First-principles data

| crystal | space group | system | theory | remark | net spin moment of the cell [μB] | largest spin moment on one atom [μB] |
|---|---|---|---|---|---|---|
| LiNbO3-type SnZnO3 | - | ruthenium dopant on a zinc site (Ru_Zn), 1 in 8 | r2SCAN meta-GGA | - | 0.074 | 0.057 |
| GeCu2O4 | C2/c | titanium dopant on a germanium site (Ti_Ge), 1 in 4 | DFT-LDA | - | 0.000 | 0.000 |
| CeRu4P12 | Im-3 | neutral P-on-Ru antisite, 34-atom cell | r2SCAN meta-GGA | doubtful: the moment doesn't fit the electron count, so bands are partly filled on this k-mesh | 2.129 | 0.977 |
| scheelite-type HfGeO4 | - | strontium dopant on a hafnium site (Sr_Hf), 1 in 4 | r²SCAN+rVV10 | - | 2 | 0.272 |
| CaSeO4 | Cmce | fluorine dopant on an oxygen site (F_O) (site 1 of 3), 1 in 16 | r2SCAN meta-GGA | - | 1 | 0.195 |
| AlGa6N7 | Cm | neutral antisite gallium on the nitrogen sublattice (Ga_N) (site 2 of 7), 28-atom cell | DFT (PBEsol) | doubtful: the moment doesn't fit the electron count, so bands are partly filled on this k-mesh | 1.389 | 0.214 |
| CdSr2As2 | Cmc21 | tin dopant on an arsenic site (Sn_As) (6-fold site), 1 in 12 | r²SCAN+D3(BJ)-ATM | - | 0.998 | 0.271 |
| Ca2MnBr6 | - | neutral Ca vacancy in a sheet, 27-atom cell | r²SCAN+rVV10 | - | 13 | 4.558 |